DFT results

When O-deficient orthorhombic Pca2_1 Hf0.25Zr0.75O2 with uncompensated vacancies on 1.56% of the O sites (zero stress, single Zr24Hf8O63 SQS cell, homogeneous polarization switching with polar and spacer layers interchanged) is calculated with LDA (remark: not checked against measurements), the polarization switching barrier is 47.4 meV per formula unit, the ΔE between final and initial polarization states, E_final − E_initial, with dopants kept on their original sites is 6.8 meV per formula unit and the spontaneous polarization Ps (half the switched charge along c) is 57.3 μC/cm². We ran GGA-PBEsol on polar orthorhombic (Pca21) ZrO2 with Ti on 6.25% of the cation sites ((111) film at -1% biaxial strain, one quasi-random Zr30Ti2O64 cell, uniform polarization reversal through the tetragonal structure) (remark: not checked against measurements) and found that its polarization switching barrier is 35.2 meV per formula unit, its ΔE between final and initial polarization states, E_final − E_initial, with dopants kept on their original sites is 0.4 meV per formula unit and its spontaneous polarization Ps (half the switched charge along c) is 56.6 μC/cm². We ran HSE06 on r²SCAN+rVV10 geometries on ZrO2:Bi (Pca2₁, 6.25% cation-site substitution, 1.56% of O sites vacant for charge balance) (unstressed, one Zr30Bi2O63 SQS, uniform polarization inversion, SA-type oxygen displacement across the cation planes, Pbcm structure on the path) (remark: not checked against measurements) and found that its polarization switching barrier is 158.4 meV per formula unit. When the polar Pca2₁ phase of ZrO2 with 3.12 cat.% La and F on 1.56% of anion sites (stress-free, single Zr31LaO63F special quasirandom structure, collective polarization reversal through the nonpolar tetragonal intermediate) is calculated with r²SCAN+rVV10 (remark: not checked against measurements), the polarization switching barrier is 39.3 meV per formula unit, the ΔE between final and initial polarization states, E_final − E_initial, with dopants kept on their original sites is 1.7 meV per formula unit and the spontaneous polarization Ps (half the switched charge along c) is 51.1 μC/cm². When wurtzite AlN with O on 6.25% of the anion sites and compensating vacancies on 2.08% of the cation sites (stress-free, Al47N45O3 cell, lowest unconstrained path found for polarization reversal in 48 formula units) is calculated with r²SCAN+rVV10 (remark: not checked against measurements), the polarization switching barrier is 83.3 meV per formula unit. When Y,Ti-codoped polar orthorhombic (Pca2_1) ZrO2 with Y on 6.25% and Ti on 3.12% of the cation sites and compensating vacancies on 1.56% of the O sites (unstressed, one Zr29Y2TiO63 SQS, uniform polarization inversion, SA-type oxygen displacement across the cation planes, Pbcm structure on the path) is calculated with r²SCAN (remark: not checked against measurements), the polarization switching barrier is 132.6 meV per formula unit, the ΔE between final and initial polarization states, E_final − E_initial, with dopants kept on their original sites is 5.2 meV per formula unit and the spontaneous polarization Ps (half the switched charge along c) is 68.5 μC/cm². When wurtzite AlN with Zn on 25% of the cation sites and Hf on 25% of the cation sites (stress-free, one quasi-random Al24Zn12Hf12N48 cell, lowest unconstrained path found for polarization reversal in 48 formula units) is calculated with r²SCAN+rVV10 (remark: not checked against measurements), the polarization switching barrier is 65.0 meV per formula unit. We ran r²SCAN on polar orthorhombic ZrO2 (space group Pca2_1) with compensating V_O on 1.56% of O sites and La on 6.25% of cation sites, the dopants filling adjacent cation planes normal to the b axis in turn (free of stress, Zr30La2O63 per cell, coherent 180° polarization switching through the tetragonal (t) phase) (remark: not checked against measurements) and found that its polarization switching barrier is 40.0 meV per formula unit, its ΔE between final and initial polarization states, E_final − E_initial, with dopants kept on their original sites is 22.7 meV per formula unit and its spontaneous polarization Ps (half the switched charge along c) is 45.1 μC/cm². When Hf0.5Zr0.5O2 (Pca2₁) doped with Ge at 6.25% of the cation sublattice ((001) film with εxx = εyy = +2% in the film plane, one Hf15Zr15Ge2O64 SQS supercell, all polar units switched together via the tetragonal phase) is calculated with LDA (remark: not checked against measurements; the tetragonal structure is distorted), the polarization switching barrier is 15.5 meV per formula unit, the ΔE between final and initial polarization states, E_final − E_initial, with dopants kept on their original sites is 7.6 meV per formula unit and the spontaneous polarization Ps (half the switched charge along c) is 41.6 μC/cm². We ran r²SCAN+rVV10 on Gd/Ta co-substituted Pca2₁ Hf0.5Zr0.5O2 (Gd on 12.5% of cation sites, Ta on 12.5% of cation sites) (unstressed, one Hf12Zr12Gd4Ta4O64 SQS, uniform polarization inversion, SA-type oxygen displacement across the cation planes, Pbcm structure on the path) (remark: not checked against measurements) and found that its polarization switching barrier is 127.5 meV per formula unit, its ΔE between final and initial polarization states, E_final − E_initial, with dopants kept on their original sites is 0.4 meV per formula unit and its spontaneous polarization Ps (half the switched charge along c) is 66.9 μC/cm². We ran GGA-PBEsol on wz-AlN with a cation-site B concentration of 4.17% ((0001) layer, 0% biaxial strain, one quasi-random Al46B2N48 structure, lowest polarization-inversion path found with no constraint on the path, 48 formula units) (remark: not checked against measurements) and found that its polarization switching barrier is 85.3 meV per formula unit. We ran HSE06 on r²SCAN+rVV10 geometries on ZrO2:Mg (Pca2₁, 3.12% cation-site substitution, 1.56% of O sites vacant for charge balance) ((001) layer, +2% biaxial strain, one quasi-random Zr31MgO63 structure, lowest polarization-inversion path found with no constraint on the path, 32 formula units) (remark: not checked against measurements; the path passes a structure below both polar states; its saddle is one of uniform reversal) and found that its polarization switching barrier is 9.3 meV per formula unit.